DFT results

[r2SCAN+rVV10] CuSbAs2 [P-4m2, #115], face: (0 0 1): mean surface energy of the equilibrium morphology = 0.58 J m⁻², fraction of the Wulff shape covered by the predominant {hkl} family = 48 %, degree of flatness of the equilibrium particle shape = 1.01, Wulff shape elongation = 1, sphericity (Wulff construction) = 0.95, 5 nm particle formation energy = 0.181 eV atom⁻¹